Computed values

- Si(111):Cl (1 Cl on each outermost Si), recoil ejection of Cl from the surface, outermost Cl coordinated to 1 Si of the surface, kicked straight out along the normal, lateral cell area 1.15 nm², 0 K: DFT-r2SCAN (remark: Bader's method divides the host's own bonds unreliably) mean Bader charge of the Si bonded to it (before the kick) 0.76 e